r2SCAN meta-GGA gives La18Ir3CoNi2 in P-1 (external pressure of 6 GPa) a DOS within ~0.4 eV of E_F of 1.000 states/eV per atom.
r2SCAN meta-GGA predicts that Zr3Si in Pm-3m has a DOS within ~0.4 eV of E_F of 0.996 states/eV per atom.